Calculated properties

LiI [P-3m1], -1% uniaxial strain along [1-100]; DD-r2SCANH; calculated lowest direct band-gap energy E_dir 6.703 eV [expt.: unstrained LiI (Fm-3m): band gap 6.0 eV]
SrClBr [R-3m], -0.5% biaxial strain in the (11-20) plane; HSE06; calculated lowest direct band-gap energy E_dir 6.162 eV